r2SCAN predicts that the HfTaRe(1 0 0) surface (#74) has a surface energy σ of 3.11 J m-2.

Boltzmann equation in r2SCAN gives ordered Mg$_{0.125}$Zn$_{0.875}$O (#156) a r2SCAN Boltzmann-transport lattice thermal conductivity anisotropy (highest/lowest direction) at 300 K of 1.18, a lowest principal lattice thermal conductivity at 300 K from the phonon Boltzmann equation with r2SCAN force constants of 27.21 W/m-K, an average phonon linewidth-to-frequency ratio at 300 K from the Boltzmann transport equation with r2SCAN of 0.90 % and an average lattice thermal conductivity at 300 K from the Boltzmann transport equation with r2SCAN of 28.84 W/m-K.